DFT results

According to PBE0-D3(BJ)//ωB97X-D3(BJ), the gas-phase dissociative ionization e⁻ + Si(NH2)(NMe2)3 → Si(NH2)(NMe2)2⁺ + NMe2 + 2 e⁻ (remark: not checked against measurements) has a thermodynamic energy threshold E_thr at 0 K of 9.09 eV.

According to r2SCAN-D4//ωB97X-D3(BJ), the gas-phase ion-pair formation e⁻ + CrOBr2 → CrOBr⁺ + Br⁻ + e⁻ (remark: not checked against measurements; a ground state's spin is unsure) has a thermodynamic energy threshold E_thr at 0 K of 8.95 eV.